Formula	Symmetry	Case	Method	Result
Sc<sub>4</sub>ZnN<sub>3</sub>	P6<sub>3</sub>/mmc	-	Meep, on r²SCAN	wire-grid extinction ratio at 365 nm 14.3 dB; wire-grid transmittance at 365 nm 69 %
Ti3O4	P21/c	-	r²SCAN+U	energy of formation -2.96 eV per atom
chalcopyrite SnMgP<sub>2</sub>	-	-	r²SCAN+rVV10	shear modulus 29 GPa; Young's modulus 75 GPa
TaInNF<sub>3</sub>	Cmc2<sub>1</sub>	-	HSE06	calculated band gap 1.94 eV
PbFCl-type CaBrF	-	-	r²SCAN+rVV10	density 3.89 g/cm³; energy above competing phases -40 meV/atom; cohesive energy 4.85 eV/atom
Pb2PoTe	R-3m	temperature: 300, bands: hse06, carriers: holes, doping: 19	AMSET without the carriers' screening of phonons (r²SCAN's bands fitted to HSE06's, with spin-orbit coupling)	share of polar phonons in the pure crystal's scattering of holes at 300 K 89 %; rate at which polar phonons scatter holes in the pure crystal at 300 K 37.2 per ps; Seebeck coefficient with 10¹⁹ holes per cm³ at 300 K by AMSET 275 μV/K
Ir<sub>2</sub>SnBaO<sub>6</sub>	Cmcm	-	HSE06	energy of formation -1.45 eV per atom
ZnCd<sub>2</sub>HgSe<sub>4</sub>	I-42m	temperature: 400	r²SCAN+rVV10	lattice thermal conductivity along c at 400 K by the Boltzmann equation in r2SCAN 1.00 W/(m K)
Au<sub>2</sub>BaSiSe<sub>4</sub>	I222	-	r2SCAN	shear modulus 10.5 GPa; Young's modulus 28.1 GPa
Al4GeO8	P42/nnm	-	r2SCAN	shear modulus 130 GPa; Young's modulus 322 GPa
RbTeO<sub>3</sub>	Fm-3m	(311) face	r2SCAN	surface energy 0.18 J/m²
YIrB<sub>2</sub>O<sub>6</sub>	R-3	-	HSE06	density 6.32 g/cm³; energy above competing phases 48 meV/atom